{"formula": "untwisted (0°) GaS bilayer with AbbA BccB interlayer registry", "case": "stacking written from the bottom layer up, anion sites capitalized, field-effect doping with two symmetric gates, 300 K electronic temperature, no relaxation upon doping, top vacuum referenced to bottom vacuum, both extrapolated to the midpoint between the two surface atomic planes", "xc": "rev-vdW-DF2", "remark": "the same calculation in r2SCAN+rVV10 missed its lab check", "out-of-plane potential step at hole sheet concentration p_s = 3×10¹³ cm⁻² [mV]": -10.4, "out-of-plane potential step at hole sheet concentration p_s = 1×10¹³ cm⁻² [mV]": -13.9, "out-of-plane potential step at hole sheet concentration p_s = 0.3×10¹³ cm⁻² [mV]": -15.6, "electrostatic potential difference across the undoped stack [mV]": -16.5, "potential step at an electron density of 0.3×10¹³ cm⁻² [mV]": -13.1, "potential step at an electron density of 1×10¹³ cm⁻² [mV]": -7.2}
{"formula": "PdAl", "sg": "P213", "case": "stoichiometric crystal", "xc": "PBEsol + transition-state theory with r2SCAN vibrations", "remark": "the same calculation in r2SCAN missed its lab check on diffusion in compounds", "Arrhenius activation energy of the mass-transport diffusion coefficient of complete formula units (not a tracer coefficient) at 300 °C [eV]": 3.68, "common logarithm of the net-transport formula-unit diffusivity (not a tracer diffusivity) in cm²/s at 100 °C": -49.5, "common logarithm of the net-transport formula-unit diffusivity (not a tracer diffusivity) in cm²/s at 300 °C": -32.2, "common logarithm of the net-transport formula-unit diffusivity (not a tracer diffusivity) in cm²/s at 400 °C": -27.4}